DFT results

diamond cubic Si (Fd-3m), substitutional Sn impurity next to a substitutional Au impurity (Sn_Si–Au_Si), charge 0, spin 1/2, about Cs symmetry, nucleus: Si with 3 Si at 2.32 to 2.37 Å and 1 Au at 2.40 Å, with the most spin, mean of 2 alike; DD-PBE0 on HSE06 geometries (remark: the isotropic part lacks core polarization); ²⁹Si isotropic hyperfine coupling constant -75.4 MHz; silicon-29 dipolar hyperfine coupling constant (A∥ − A_iso)/2 -21.4 MHz
4H-SiC, F interstitial next to Cl at the C position (F_i–Cl_C), 4H polytype, charge +1, spin 1/2, on the hexagonal site of C, about C1 symmetry, nucleus: Si with 4 C at 1.87 to 1.91 Å, 3.13 Å from the atom with the most spin; HSE06 (remark: the isotropic part lacks core polarization); ²⁹Si isotropic hyperfine coupling constant -28.8 MHz; silicon-29 dipolar hyperfine coupling constant (A∥ − A_iso)/2 -1.97 MHz
beta-Si3N4, Rh at the Si position (Rh_Si), charge -1, spin 1, about C1 symmetry, nucleus: Si with 4 N at 1.68 to 1.77 Å, 2.85 Å from the atom with the most spin; r2SCAN on HSE06 geometries (remark: the isotropic part lacks core polarization); ²⁹Si isotropic hyperfine coupling constant 4.54 MHz; silicon-29 dipolar hyperfine coupling constant (A∥ − A_iso)/2 -0.76 MHz